formula  space group  system  theory  remark  result
In-Zn-O in the amorphous phase (In:Zn at. ratio 1:3)  -  O atom (bonded to 1 In and 2 Zn; 3.60 Å from the defect) at interstitial H (charge +1; as a hydroxyl; nearest metals Zn at 2.5 Å, In at 2.6 Å, Zn at 2.6 Å, Zn at 2.6 Å and Zn at 2.6 Å)  HSE06 on r²SCAN geometries  such values missed their lab check; a learned potential made the glass  C_Q(¹⁷O) 4.97 MHz
the reaction acac* → CH3C(CH)O* + CH3CO* on Ir(111)  -  acac: acetylacetonate  rev-vdW-DF2  -  breaking C–C bond length in the transition state 2.10 Å; magnitude of the TS imaginary frequency with the slab atoms held fixed 380 cm⁻¹; Bader charge on the adsorbate in the transition state (net) -0.65 e; ZPE correction to the forward barrier -0.04 eV
interstitial hydrogen in amorphous indium gallium oxide (In:Ga = 1:5)  -  180-atom supercell, sample 3  HISS  a learned potential made the glass; not checked against measurements  depth of the (+1/-1) level below the conduction band edge with each charge state at its most stable site and only the hydride counted at -1 -0.55 eV; E_CBM − ε(+1/-1), each charge state in its own ground-state site -0.41 eV
wurtzite-type Al₀.₈₃Sc₀.₁₇N with gallium substituted on 33.3% of the cation sites  -  0 GPa, Al₂₄Ga₁₆Sc₈N₄₈ quasirandom supercell, single configuration, one polar domain  r²SCAN+rVV10  not checked against measurements  piezoelectric stress coefficient e33 1.57 C/m²; piezoelectric stress coefficient e31 -0.60 C/m²; piezoelectric stress coefficient e15 -0.31 C/m²; e31,eff of a substrate-clamped thin film -1.22 C/m²
additional C atom in a-Ta₂N  -  in one cell, at the most stable site, with nearby atoms Ta 2.11, Ta 2.17, Ta 2.21, Ta 2.28, Ta 2.33, Ta 2.51 Å away  DFT (r2SCAN)  a learned potential made the glass  ω_min of the three C vibrational modes in the frozen-host approximation 414 cm⁻¹; frequency of the second-lowest of the three carbon vibrational modes with the host held fixed 569 cm⁻¹; vibrational frequency ν_max of C (highest of 3 modes, fixed host) 668 cm⁻¹
gas-phase DEA reaction TaCl₅(AsH₃) + e⁻ → TaCl₄(AsH₃) + Cl⁻  -  -  ωB97M-V//ωB97X-D3(BJ)  not checked against measurements  thermochemical onset at 0 K -0.04 eV
an O vacancy near the interface of SiO2 on the polar faces of GaN  -  3.6 Å into the amorphous SiO2 from interface 1, the Ga face, (0001), of GaN against SiO2, at a site bonded to 2 Si  TASK  one site in one model; a nearby site is lower; a lower state of another sort isn't counted; not converged with the cell's size; the same calculation in HSE06 missed its lab check  defect effective U parameter centered on charge state +1 -0.80 eV
4H-SiC(0001), with one OH on each top Si atom  -  ordered monolayer of the silanetriol C18H40O3Si (O-H* + R-Si(OH)3 → O-Si(OH)2R* + H2O, R = octadecyl)  r²SCAN+rVV10 on rev-vdW-DF2 geometries  not checked against measurements; on the hexagonally stacked one of this polytype's two terraces; the silanes aren't cross-linked; a small difference, which magnifies errors  ΔE per added molecule (4.07 → 4.88 molecules/nm², ΔE < 0 favorable) 2.3 eV
(111)-oriented SrTiO₃/CaHfO₃ perovskite superlattice  -  1 and 1 cation planes in turn, stress-free, space group Pc, pseudocubic axes a ≤ b ≤ c  r²SCAN+rVV10  this method missed its lab check; the cell is polar, so this may be a frozen ferroelectric's response; omits the quantum motion that keeps real SrTiO3 non-polar  frequency of the soft mode polarized along a 147 cm⁻¹; frequency of the b-polarised soft phonon 191 cm⁻¹; soft-mode frequency along the c axis 191 cm⁻¹; ratio of the soft-mode dielectric strength to the ionic permittivity along a 0.23; b-axis soft-mode contribution normalized to the b-axis ionic dielectric constant 0.31; c-axis soft-mode contribution normalized to the c-axis ionic dielectric constant 0.31
Sc₆Pb₅  Ibam  r2SCAN-optimized geometry with lattice parameters c < a < b  DFT (PBEsol)  -  ballistic conductance per unit area across the (111) plane 0.183 ×10¹⁵ S/m²
the reaction CH3NCH2* → CH2NCH2* + H* on Hf/N-terminated HfN(100)  -  -  harmonic transition-state theory on rev-vdW-DF2  this method missed its lab check on barriers; the program warned about an electronic state  base-10 logarithm of the forward reaction rate constant in s⁻¹ at 200 °C 7.5; base-10 logarithm of the forward reaction rate constant in s⁻¹ at 300 °C 8.4; base-10 logarithm of the forward reaction rate constant in s⁻¹ at 400 °C 9.0; base-10 logarithm of the per-site reverse rate constant in s⁻¹ at 300 °C and unit coverages 10.4; log10 of the reactive sticking coefficient at 300 °C 0.0
the gas-phase reaction Hf(MeCp)(OiPr)3 → Hf(MeCp)(OH)(OiPr)2 + propene  -  -  transition-state theory on PBE0-D3(BJ)  not checked against measurements  log10 k∞ (s⁻¹) at 200 °C -15.0; log10 k∞ (s⁻¹) at 300 °C -9.9; log10 k∞ (s⁻¹) at 400 °C -6.4
an isolated pair of neutral C and Mg atoms  -  lowest electronic state found  scalar-relativistic r²SCAN  -  HOMO level at 0.7 Å separation -5.16 eV; HOMO level at 0.8 Å separation -4.74 eV; HOMO level at 0.9 Å separation -4.79 eV; HOMO level at 1 Å separation -4.68 eV; HOMO level at 1.1 Å separation -5.03 eV; HOMO level at 1.2 Å separation -5.17 eV
amorphous multicomponent oxide with In, Ga and Zn cations in a mole ratio of 1:2:1  -  Ga atom (bonded to 4 O; 3.56 Å from the defect) at interstitial H (charge -1; as a hydroxyl; nearest metals Zn at 2.3 Å, Ga at 2.4 Å, Zn at 2.9 Å, In at 2.9 Å and Ga at 3.0 Å)  LAK on r²SCAN geometries  such values missed their lab check; a learned potential made the glass; metals trap two of the electrons, and in HSE06 such forms are almost never as stable as charge +1; includes a lasting rearrangement of the glass  ⁷¹Ga quadrupolar coupling constant C_Q 12.8 MHz
trivalent silicon defect bonded to three Si atoms near the interface of ZrO₂/SiO₂ on Si(001)  -  distance from interface 1 0.6 Å, within Si, upper (001) face adjoining SiO₂  TASK  one site in one model; one charge is only metastable; the same calculation in HSE06 failed its lab check  (+1/0) charge transition level above the Si VBM -0.32 eV
amorphous In-Ga-Zn oxide (In:Ga:Zn = 10:1:1)  -  nearest metal to an H on metal at an O vacancy holding one H (charge -1; with two electrons trapped on metals)  r²SCAN ΔSCF  not checked against measurements; a learned potential made the glass; most sites may ionize in a larger cell; some sites include a lasting rearrangement of the glass; most sites are probably less stable than at charge +1  dispersion (1 s.d.) of indium 3d core-level shifts among the 7 such sites occupied by indium 0.13 eV
amorphous SiO₂ surface with an OH density of 4.1 nm⁻²  -  reaction O-H* + MoO2Cl2 → O-MoO2Cl* + HCl at a full inhibitor layer of butanoic acid (bound by nPrCOOH + OH* → C4H7O2* + H2O; 3.4 per nm²), 1.45 nm² supercell, gas pressure 10 Pa  transition-state theory on optB88-vdW//r²SCAN+rVV10  not checked against measurements; an unconfirmed saddle; one patch of a glass that a learned potential made; the separated products may be too high; the slab has a lower form; with estimated vibrations  log10 of net reaction events per site per second at 250 °C, disregarding competing reactions -8.0; log10 of net reaction events per site per second at 400 °C, disregarding competing reactions -6.4; log10 of net reaction events per site per second at 550 °C, disregarding competing reactions -5.4
tetragonal ZrO₂ in P42/nmc with Y at 3.12% and Sc at 3.12% of the cation sites and O vacancies at 1.56% of the O sites for charge neutrality  -  fully relaxed Zr₃₀YScO₆₃ supercell, one special quasi-random structure  hybrid DFT (HSE06)  not checked against measurements  computed bandgap energy (counting any defect levels) 5.64 eV
gas-phase reaction AlH2Br → AlH2 + Br  -  -  a collision-limit estimate on r²SCAN-D4//PBE0-D3(BJ) with Lindemann falloff  not checked against measurements  lg(k_upper / s⁻¹) at 300 °C, 100 Pa of N₂ -26.2
HI adsorbed on the Si-terminated NiSi₂(111) surface  -  -  optB88-vdW//rev-vdW-DF2  the same calculation in rev-vdW-DF2 missed its lab check on binding energies; some starts fell apart, so it may be short-lived  G_ads (harmonic), 10 Pa, 200 °C 0.72 eV; G_ads (harmonic), 10 Pa, 300 °C 0.93 eV; G_ads (harmonic), 10 Pa, 400 °C 1.13 eV
dangling bond of Ge3≡Ge• type near the Ge(001)/Al₂O₃ interface  -  0.7 Å into the Ge from interface 1, the upper (001) face of Ge against Al2O3, total charge 0, reaction: Ge-H → bare Ge + H in a nearby bond  HISS  one path at one site in one model; the bonds that change differ from those named; may include a change elsewhere in the stack; not checked against measurements  ΔE_rxn 1.09 eV
CHCC/W(110) adsorption system  -  -  optB88-vdW//rev-vdW-DF2  the same calculation in rev-vdW-DF2 missed its lab check  ΔE_f [CH₄(g)/H₂(g) reference] 2.59 eV
an extra Co atom in amorphous Si3N4  -  charge 0, mean over cells  DFT (r2SCAN)  a learned potential made the glass; the guest binds to a flaw of the glass in some cells  QTAIM charge of Co at the start of migration 0.48 e; net spin moment at the start of migration 2 μ_B; d_min(Co–X), X = any atom, migration initial state 1.96 Å; host strain energy at the start of the migration path 2.81 eV
first intermediate in the aqueous cleavage of the Si-O bond of SiF2-O in the ring SiF2O(SiH2O)4 (a cluster model of SiO2) by H3PO4  -  3 further explicit waters, etchant at 1 mol/L, associative path; at this point: adduct  ωB97M-V/SMD//B3LYP-D4  -  Wiberg bond order between the central Si and the leaving O 0.69; IAO partial charge of the central Si 1.98 e; partial charge on the leaving oxygen from intrinsic atomic orbital analysis -1.02 e